Simulation summary

According to transition-state theory on ωB97M-V//r2SCAN+rVV10, the reaction O-H* + Ru(EtCp)(dmpd) → O-Ru(EtCp)* + Hdmpd (Ru(EtCp)(dmpd) = (2,4-dimethylpentadienyl)(ethylcyclopentadienyl)ruthenium) at a full inhibitor layer of bis(dimethylamino)dimethylsilane (bound by SiMe2(NMe2)2 + H* → SiC4H12N* + C2H7N; 0.7 per nm²) on SiOCH model surface of methylated a-SiO$_2$ (2.8 Si-CH$_3$/nm², 1.4 OH/nm²) (1.45 nm² cell, gas at 10 Pa) (remark: not checked against measurements; from a constrained structure, not a true saddle; one patch of a glass that a learned potential made; the slab may have a lower form; the top may be a constrained point on the way into the layer; with estimated vibrations) has a log₁₀ of the net reaction rate per surface site (s⁻¹) at 150 °C, side reactions ignored of -15.4, a log₁₀ of the net reaction rate per surface site (s⁻¹) at 250 °C, side reactions ignored of -12.6 and a log₁₀ of the net reaction rate per surface site (s⁻¹) at 350 °C, side reactions ignored of -10.8.